Calculated properties

Q: What does GGA-PBEsol give for a neutral Hf monovacancy (V_Hf) (site 2 of 2) in Hf2 Nb1 O8 Ti1 (space group P1) (36-atom cell)?
A: The mean outward NN displacement Δr around the defect is 0.205 Å and the maximum change in position of a host atom is 0.489 Å.